Calculated properties

A C atom (in C12H33N4Zr; bonded to 3 H and N; one of 4 alike) of reacted Zr(NEtMe)4 (turned into C12H33N4Zr (with H from the slab, on O)) on α-quartz SiO2(0001) with 9.7 geminal silanols per nm² (coverage 0.70 per nm²) was studied in r2SCAN+rVV10 (remark: other products may be lower), where its shortest bond length C-H equals 1.09 Å, its longest bond length C-H equals 1.10 Å, its bond length C-N equals 1.45 Å and its height above the adsorbate-free surface's top heavy atom equals 5.3 Å.
An O atom (bonded to 1 In, 2 Ga and 1 Zn; 3.40 Å from the defect) at an O vacancy (charge +2; the missing O was bonded to 2 In, 1 Ga and 1 Zn; nearest metals Ga at 2.2 Å, In at 2.3 Å, In at 2.6 Å, Zn at 3.7 Å and Zn at 3.7 Å) in amorphous InGaZnO4 of low density (5.53 g/cm³) was studied in r2SCAN meta-GGA (remark: such values missed their lab check; a learned potential made the glass; includes a lasting rearrangement of the glass), where its quadrupole coupling C_Q of ¹⁷O equals -3.89 MHz and its field-gradient asymmetry η equals 0.80.
Tetrakis(dimethylamido)hafnium adsorbed on a full inhibitor layer of diethyl sulfide (bound by Et2S → C2H5S* + C2H5*; 2.7 per nm²) on bare W(110) surface (10 Pa gas pressure, 1.48 nm² cell) was studied in transition-state theory on optB88-vdW//r2SCAN+rVV10 (remark: not checked against measurements; with estimated vibrations), where its log10 of the equilibrium fractional coverage by the intact molecule, ignoring reactions (250 °C) equals -7.1.
The initial uptake of (2,4-dimethylpentadienyl)(ethylcyclopentadienyl)ruthenium with no inhibitor on bare Cu(111) against SiOCH (modelled by methylated amorphous SiO₂ with 2.8 Si-CH₃ and 1.4 OH per nm²) (P_prec = 10 Pa) was studied in transition-state theory on rev-vdW-DF2//r2SCAN+rVV10 (no better than guessing on published processes) (remark: this method missed its lab check on sticking probabilities; first steps on ideal surfaces, not a film's selectivity; one patch of a glass that a learned potential made; the limits are for a further step that takes 1 s or no time; the slab may have a lower form; this approach missed its lab check on selectivity; uptake on Cu(111) may be too high; uptake on SiOCH may be too low), where its lower limit of log10 of the uptake rate on Cu(111) over that on SiOCH (150 °C) equals 4.3 and its upper limit of log10 of the uptake rate on Cu(111) over that on SiOCH (150 °C) equals 5.8.
The reaction Hf(NMe2)4 → HfC8H24N4(H)* (in which the surface's O-H bond parts, with what it took from the surface in brackets; Hf(NMe2)4 = tetrakis(dimethylamido)hafnium) at a full inhibitor layer of methanethiol (bound by MeSH + OH* → CH3S* + H2O; 3.3 per nm²) on a-HfO₂ with a surface OH coverage of 6.7 per nm² (1.19 nm² surface unit cell) was studied in ωB97M-V//r2SCAN+rVV10 (remark: not checked against measurements; one patch of a glass that a learned potential made), where its reaction energy (from the separated reactants to the adsorbed products) equals -1.90 eV.
Within optB88-vdW//r2SCAN+rVV10, HfCl4 adsorbed on a full inhibitor layer of butanal (bound by butanal → C4H7O* + ½ H2; 3.8 per nm²) on bare Ru(0001) surface (1.57 nm² surface unit cell) (remark: not checked against measurements; it binds more strongly between the inhibitors) is found to have a molecular adsorption energy (negative if bound) of -0.60 eV.
Within PBEsol ΔSCF on r2SCAN+rVV10 geometries, a surface Si atom (bonded to 3 Si, and to O of the adsorbate; 0.4 Å below the adsorbate-free surface's top heavy atom) beside intact adsorbed EtCOOH on bare Si(100), with buckled dimers (p(2×2)) (coverage 0.85 per nm²) is found to have a core-level Si 2p3/2 binding energy (from the vacuum level of the adsorbate-free surface, calibrated to one measured line) of 104.72 eV and a core-level Si 2p3/2 binding-energy shift (relative to the substrate's own line) of 0.38 eV.
Within one-shot HSE06 on r2SCAN+rVV10 orbitals and geometries, a free-standing (001) film of 4 cation layers cut from polar orthorhombic (Pca21) ZrO2 (polar axis c, bare, faces named by its polarization as cut) (remark: not checked against measurements; the film left that phase as it relaxed, and what it became depends on the search) is found to have an excess energy per surface area (mean of both faces, relative to the crystal) of 1.314 J/m² and an energy relative to the bulk monoclinic (P21/c) phase of 609.6 meV per cation.